{"formula": "LaRu4P12", "sg": "Im-3", "case": "Co substituting for Ru, 1 in 8", "xc": "PBEsol", "remark": "doubtful", "electronic density of states near the Fermi level (within about 0.4 eV) [states/eV per atom]": 0.174}
{"formula": "Pt5HgP", "sg": "P4/mmm", "case": "Au substituting for Pt (12-fold site), 1 in 20", "xc": "AM05", "electronic density of states near the Fermi level (within about 0.4 eV) [states/eV per atom]": 0.422}
{"formula": "MgAl3B8", "sg": "P6/mmm", "case": "C substituting for B (site 2 of 2), 3.12% C", "xc": "PBE", "electronic density of states near the Fermi level (within about 0.4 eV) [states/eV per atom]": 0.117}
{"formula": "PbK", "sg": "P4/mmm", "xc": "PBE", "electronic density of states near the Fermi level (within about 0.4 eV) [states/eV per atom]": 0.783}
{"formula": "PtPdSi", "sg": "I-4m2", "case": "Cu substituting for Pd, 1 in 8", "xc": "PBE", "electronic density of states near the Fermi level (within about 0.4 eV) [states/eV per atom]": 0.435}
{"formula": "VTa2B6", "sg": "R-3m", "case": "iron replacing vanadium (Fe(V)), 1 of 4 replaced", "xc": "PBE", "electronic density of states near the Fermi level (within about 0.4 eV) [states/eV per atom]": 0.404, "maximum local spin moment [μ_B]": 2.471}
{"formula": "Ru2BaP2", "sg": "I4/mmm", "case": "neutral phosphorus vacancy (V(P)), 25-atom simulation cell", "xc": "PBE", "electronic density of states near the Fermi level (within about 0.4 eV) [states/eV per atom]": 0.547}
{"formula": "OsTiP", "sg": "P-62m", "xc": "PBEsol", "electronic density of states near the Fermi level (within about 0.4 eV) [states/eV per atom]": 0.618}
{"formula": "HfTiSi3Ge", "sg": "Cm", "case": "Mo substituting for Ti (site 1 of 2), 1 in 4", "xc": "WC", "electronic density of states near the Fermi level (within about 0.4 eV) [states/eV per atom]": 0.390}
{"formula": "tetragonal WSi2", "case": "neutral silicon vacancy (V(Si)), 27-atom simulation cell", "xc": "PBEsol", "electronic density of states near the Fermi level (within about 0.4 eV) [states/eV per atom]": 0.331}
{"formula": "Ba2Ti6O13", "sg": "C2/m", "case": "Cl substituting for O (site 1 of 7), 3.85% Cl", "xc": "LDA", "electronic density of states near the Fermi level (within about 0.4 eV) [states/eV per atom]": 0.234}
{"formula": "TaTiCN", "sg": "R3m", "case": "oxygen replacing nitrogen (O(N)), 1 of 7 replaced", "xc": "PBE", "electronic density of states near the Fermi level (within about 0.4 eV) [states/eV per atom]": 0.336}
{"formula": "CuCo2", "sg": "P-3m1", "case": "zinc replacing cobalt (Zn(Co)), 1 of 18 replaced", "xc": "PBE", "electronic density of states near the Fermi level (within about 0.4 eV) [states/eV per atom]": 0.846, "DOS spin polarization near EF [%]": -55.92, "total magnetization of the cell [μ_B]": 26.27, "maximum local spin moment [μ_B]": 1.565}
{"formula": "Ga4Ti2Y", "sg": "I4/mmm", "xc": "LDA", "electronic density of states near the Fermi level (within about 0.4 eV) [states/eV per atom]": 0.781}
{"formula": "SnZrTe4", "sg": "P3m1", "case": "neutral zirconium vacancy (V(Zr)), 24-atom simulation cell", "xc": "PBE+D3(BJ)", "electronic density of states near the Fermi level (within about 0.4 eV) [states/eV per atom]": 0.449}
{"formula": "Ti4CN3", "sg": "Cmmm", "case": "neutral carbon on the nitrogen site (C(N)) (site 1 of 2), 32-atom simulation cell", "xc": "RPBE", "electronic density of states near the Fermi level (within about 0.4 eV) [states/eV per atom]": 0.356}
{"formula": "NbTaCN", "sg": "P3m1", "case": "selenium replacing carbon (Se(C)), 1 of 9 replaced", "xc": "PBEsol", "electronic density of states near the Fermi level (within about 0.4 eV) [states/eV per atom]": 0.363}
{"formula": "TiSi", "sg": "Cmmm", "case": "Sc substituting for Ti, 1 in 16", "xc": "PBEsol", "electronic density of states near the Fermi level (within about 0.4 eV) [states/eV per atom]": 0.602}
{"formula": "Bi2Ag4Ca", "sg": "R-3m", "xc": "PBE", "electronic density of states near the Fermi level (within about 0.4 eV) [states/eV per atom]": 0.172}
{"formula": "AlIn2P2Sb", "sg": "P-3m1", "xc": "SCAN", "electronic density of states near the Fermi level (within about 0.4 eV) [states/eV per atom]": 0.340}
{"formula": "PbSi2Ge3", "sg": "Cm", "xc": "TPSS", "electronic density of states near the Fermi level (within about 0.4 eV) [states/eV per atom]": 0.092}
{"formula": "Zn2C", "sg": "Pnnm", "case": "Li substituting for Zn, 1 in 16", "xc": "r2SCAN", "electronic density of states near the Fermi level (within about 0.4 eV) [states/eV per atom]": 0.134}
{"formula": "GeSiCSn", "sg": "P63mc", "case": "aluminum replacing germanium (Al(Ge)), 1 of 8 replaced", "xc": "vdW-DF-cx", "electronic density of states near the Fermi level (within about 0.4 eV) [states/eV per atom]": 0.103}
{"formula": "AgAl", "sg": "P3m1", "xc": "PBEsol", "electronic density of states near the Fermi level (within about 0.4 eV) [states/eV per atom]": 0.329}